crystal	space group	system	functional	remark	formation energy per atom [eV per atom]
CsRbSrS2O8	R3m	-	SevenNet-l3i5 (machine-learned potential)	-	-2.02
Ge2 Si4 Ti2 W1	#21	-	PET-MAD-S 1.6 (machine-learned potential)	-	-0.35
In2Ga2P3Bi	R3m	-	PBEsol	-	-0.13
Ba2Ag3Ga	Pmm2	-	BEEF-vdW	-	-0.35
H4 La1 Lu1	#123	1/1 superlattice	HSE06	doubtful: it includes the strain energy of another functional's geometry	-0.72
Ga2 Rh3 V1	#123	-	mBEEF	-	-0.70
ordered YTe$_{1.25}$Se$_{0.75}$	#42	-	PBEsol	-	-1.35
Mg2 Pb1 Se1 Te2	#8	-	r2SCAN	-	-0.90
Au2 Mg1 Se4 Si1	#31	-	r2SCAN	-	-0.51
C5Ge3Si2	R3m	-	LDA	doubtful: it includes the strain energy of another functional's geometry	0.48
Au1 P1 S1 Se1	#1	-	rVV10	-	-0.09
Au1 Nb1	#51	-	PBEsol	-	-0.16
Al1 As1 In1 Sb1	#17	-	r2SCAN	-	-0.34
Ag2 Pb2 S3	#12	-	PBEsol	-	-0.29
TaSnSSe3	P3m1	-	rVV10	-	-0.54
Al3 Au2 Cu1 Hf1 Ti2	#38	-	PBEsol	-	-0.45
C1 O1 Ti4	#10	-	rev-vdW-DF2	-	-1.34
Mg1 S4 Se2 Zn5	#156	-	PET-OMat-S (machine-learned potential)	-	-0.87
La1 Ru3 Ta2	#123	-	HSE06	-	-0.50
Al1 As6 Ga3 In2	#25	-	PBEsol	-	-0.28
ScTiAu2	Pmma	-	SevenNet-l3i5 (machine-learned potential)	-	-0.61
Mg1 S1 Te4 Zn4	#82	-	LDA	-	-0.57
ordered Ti$_{3}$Te$_{0.5}$Se$_{1.5}$	#38	-	HSE06	doubtful: it includes the strain energy of another functional's geometry	-0.93
Ca1 Ga1 Si1 Sr1	#38	-	PET-MAD-S 1.6 (machine-learned potential)	-	-0.56
La2 Sr1	#139	-	WC	doubtful: it includes the strain energy of another functional's geometry	0.06
Ag1 Br6 Cs2 La1	#225	-	r2SCAN	-	-1.97
Cd1 Pb2 S2 Se1	#156	-	PBEsol	-	-0.53
B6 Nb2 Sc1	#191	-	PBEsol	-	-0.92
Ni1 Pd1 V4	#65	-	rMS-RPBEl	doubtful: it includes the strain energy of another functional's geometry	-0.17
In2AlNP2	P3m1	-	r2SCAN	-	-0.38
Au4 K1 P2 Rb1	#82	-	r2SCAN	-	-0.44
Al3 Au5 Cu1 Zr3	#44	-	N12	-	-0.47